compound & symmetry & system & theory & remark & top zone-centre optical mode [cm⁻¹] \\
\hline
Ca$_{2}$Al$_{2}$Se$_{5}$ & P-3m1 & under biaxial strain of +1.5% in the (0001) plane, other dimensions fixed & rVV10 & without LO-TO splitting & 436 \\
Ca4GeSe5 & I4 & - & PBEsol & without LO-TO splitting & 208 \\
GeSi4C & Imm2 & on the lattice of SnSi4C & PBEsol & without LO-TO splitting & 538 \\
Hf$_{3}$PbO$_{8}$ & P-43m & - & r2SCAN & without LO-TO splitting & 687 \\
SrLaO$_{4}$ & Cm & - & HSEsol & without LO-TO splitting & 1191 \\
CdSe & P4$_{2}$/mnm & strained +3.6% in shear between [110] and [001] & MACE-MPA-0 (machine-learned potential) & without LO-TO splitting & 178 \\
TiTaWPt & F-43m & - & PET-MAD-S 1.6 (machine-learned potential) & without LO-TO splitting & 240 \\
TiAuGa & F-43m & - & PET-OMat-S (machine-learned potential) & without LO-TO splitting & 224 \\